First-principles data

Crystal & System & Method & Remark & (0/-2) charge transition level above the VBM of orthorhombic HfO₂ [eV] \\
\hline
interstitial O near the interface of orthorhombic HfO2(100) on amorphous SiO2 & 1.3 Å into the amorphous SiO2 from interface 1, bonded to 1 O + 1 Si at charge 0, bonded to 1 Hf + 1 Si at charge -2 & r2SCAN meta-GGA & one site in one model; the same calculation in HSE06 missed its lab check & 1.27 \\